Simulation summary

1. orthorhombic PbMnSiO4 [Pnma, orthorhombic]: a learned potential, on a structure that the potential relaxed and DFT didn't volume of the MLFF-optimized structure without DFT optimization 13.85 A^3/atom, MLFF formation energy E_form of the MLFF-optimised structure without DFT re-optimisation -2.294 eV/atom, MLIP energy above competing phases (MLIP-relaxed structure, no DFT relaxation) 37 meV/atom
2. Hf2Ti2Pd [I4/mmm]: DFT (r2SCAN) formation enthalpy -0.27 eV/atom
3. cubic NiTe2 (nickel ditelluride) [Fd-3m, cubic]: r2SCAN+rVV10 magnetization M 0.00 μB per atom
4. monoclinic Y3FeNi intermetallic [C2/m, monoclinic], (20-1) slab, nonmagnetic calculation: DFT (LDA) specific surface energy 1.10 J/m2
5. tetragonal neodymium titanium antimonide (NdTi5Sb) [I4mm, tetragonal]: DFT (r2SCAN) (remark: 4f moments left out) largest atomic magnetic moment 1.02 μB, spontaneous magnetization 0.00 T, magnitude of the spin polarisation of the Fermi-level density of states 0.00 %, E(lowest non-FM order) − E(FM) -40 meV per magnetic atom
6. tetragonal Cu3Zn3In intermetallic [P4/nmm, tetragonal]: DFT (r2SCAN) crystallographic density Dx 8.32 g/cm^3, ΔE vs. competing phases 31 meV/atom, cohesive energy 2.72 eV/atom, DOS at EF 0.26 per eV per atom
7. La5Cu4GaAl15 [I4]: DFT (r2SCAN) formation enthalpy -0.52 eV/atom
8. rhombohedral sodium cadmium indium sulfide (NaCd2InS4) [R32, rhombohedral], start: HSE06: G₀W₀@HSE06 smallest direct quasiparticle gap from G0W0 on top of HSE06 3.48 eV, minimum direct gap minus fundamental gap (G0W0 on HSE06) 0.00 eV
9. orthorhombic strontium vanadium oxide (SrV2O5) [P212121, orthorhombic]: r2SCAN+U bulk modulus B 73 GPa
10. Nb3O7 [I4/mmm]: DFT (r2SCAN) (remark: the magnetic order is undecided) largest atomic magnetic moment 0.15 μB, spontaneous magnetization 0.03 T, magnitude of the spin polarisation of the Fermi-level density of states 35 %
11. cubic CsTlGe2Te3 [P213, cubic]: r2SCAN+rVV10 crystallographic density Dx 5.41 g/cm^3, ΔE vs. competing phases 142 meV/atom, cohesive energy 2.98 eV/atom
12. orthorhombic cadmium zinc sulfide (CdZnS2) [Pmc21, orthorhombic]: hybrid DFT (HSE06) computed Eg^dir 2.60 eV, crystallographic density Dx 4.45 g/cm^3, ΔE vs. competing phases 12 meV/atom
13. tetragonal zinc iron oxide (Zn5Fe18O32) [I-4, tetragonal]: r2SCAN+U (remark: the magnetic order is undecided) magnetization M 0.55 μB per atom
14. cubic vanadium iron ruthenium silicide (VFeRuSi) [F-43m, cubic]: DFT (r2SCAN) magnetization M 0.00 μB per atom
15. monoclinic cesium barium iodide (Cs3BaI5) [Cm, monoclinic]: DFT (r2SCAN) formation enthalpy -1.84 eV/atom
16. tetragonal NaSbN2 [I-42d, tetragonal]: AFQMC on cohesion (against r2SCAN) cohesive energy correction ΔE_coh from AFQMC 0.07 eV/atom
17. Cr2SeSI2 [P21/m]: r2SCAN+rVV10 crystallographic density Dx 4.89 g/cm^3, ΔE vs. competing phases 10 meV/atom, cohesive energy 3.50 eV/atom
18. tetragonal Mn(NH2)2 [I-42d, tetragonal]: hybrid DFT (HSE06) computed Eg^dir 3.52 eV
19. trigonal cobalt manganese selenide (CoMnSe3) [P-3, trigonal]: r2SCAN+rVV10 V/N 19.0 A^3/atom
20. orthorhombic BaSrIn4 intermetallic [Imm2, orthorhombic]: the RPA on formation and cohesion (on r2SCAN's orbitals) (remark: from fcc In) RPA formation energy -0.51 eV/atom
21. monoclinic tin molybdenum oxide (SnMo2O6) [C2/c, monoclinic]: r2SCAN+U+rVV10 crystallographic density Dx 6.07 g/cm^3, ΔE vs. competing phases 188 meV/atom, DOS at EF 0.08 per eV per atom
22. trigonal Hf2Ni9Sn intermetallic [P-3m1, trigonal], (20-21) slab, nonmagnetic calculation: DFT-PBEsol specific surface energy 2.17 J/m2
23. monoclinic SnGeS3 [P21/m, monoclinic]: rev-vdW-DF2 magnetization M 0.00 μB per atom
24. monoclinic silver gallium zirconium oxide (AgGa2ZrO6) [Pc, monoclinic]: DFT (r2SCAN) V/N 11.4 A^3/atom
25. VCo3Pd2 [P-62m], (11-20) surface: DFT (r2SCAN) specific surface energy 1.85 J/m2
26. tetragonal bismuth iron oxide (BiFeO4) [I41md, tetragonal]: r2SCAN+U largest atomic magnetic moment 3.99 μB, spontaneous magnetization 0.00 T, E(lowest non-FM order) − E(FM) -104 meV per magnetic atom
27. rhombohedral NaYS2 (sodium yttrium sulfide) [R-3m, rhombohedral], (0001) slab: DFT (r2SCAN) specific surface energy 0.57 J/m2
28. trigonal Ta2ON2 [P31m, trigonal]: DFT (r2SCAN) V/N 11.4 A^3/atom
29. orthorhombic Mn2SiN3 [Cmc21, orthorhombic]: DFT (r2SCAN) formation enthalpy -0.81 eV/atom
30. monoclinic francium bismuth copper fluoride (Fr2BiCu3F11) [Pm, monoclinic]: r2SCAN+U bulk modulus B 38 GPa
31. TiReO4 [I41md]: DFT (r2SCAN) crystallographic density Dx 7.75 g/cm^3, ΔE vs. competing phases 114 meV/atom, cohesive energy 6.30 eV/atom, DOS at EF 0.25 per eV per atom
32. NaHg2O2 [P-1]: DFT (r2SCAN) bulk modulus B 35 GPa